DFT results

FeCo2Ni [R3m], (11-20) surface, d_slab = 7.4 Å; EAM (force field); surface energy σ 2.09 J m⁻²
Mg3Ru [I4/mmm], (100) surface, d_slab = 4.1 Å; GGA-PBEsol; surface energy σ 0.91 J m⁻²